ZnSe, ε = -2.4% along [001], all other strain components zero by RPBE+D3 => theoretical minimum direct band gap 1.458 eV [lab value: unstrained ZnSe (zincblende, F-43m): band gap = 2.7 eV (298 K)]